Computed values

An isolated Mn impurity in chalcopyrite SnCdAs2 was studied in r2SCAN+rVV10 (remark: it replaces Cd), where its heat of solution ΔH_sol at the solubility limit equals 0.29 eV, its ΔV equals -7.4 Å³ per solute atom and its solute magnetic moment equals 4.2 Bohr magnetons.